Calculations on 1T-SiTe2 with HSE06, intrinsic part, bands filled at 300 K yield a spin-Hall conductivity (SHC) at the HSE06 level of 71 ħ/e S/cm and a HSE06 spin Hall conductivity with spin polarization parallel to the spin current of 52 ħ/e S/cm. Calculations on FeBeB in Cmcm with DFT (r2SCAN) yield a mass density of 5.23 g/cc, an energy relative to the most stable decomposition products of 46 meV atom⁻¹ and an electronic DOS g(E_F) of 0.26 per eV per atom.